Zn$_2$(BO$_3$)(OH) in P2$_1$, No. 4, (001)-oriented surface, H termination above O; r²SCAN; energy of filled surface states above the top of the valence band: 0.11 eV; directionally averaged tensile surface stress: -0.3 N/m
Zr$_9$S$_2$ in I4$_1$/amd, No. 141, (101)-oriented surface, ZrS (out of ZrS$_2$) termination above 2 Zr and, on the other side, S (out of ZrS$_2$) termination above Zr, Zr, 3 Zr, Zr, 2 Zr, Zr$_2$S$_2$, Zr, 6 Zr, Zr, Zr$_2$S$_2$, 2 Zr, Zr, 3 Zr, Zr, Zr, ZrS$_2$ and 2 Zr; r²SCAN; mean surface energy γ: 1.68 J/m^2; azimuthally averaged mean surface stress (tensile > 0): 1.9 N/m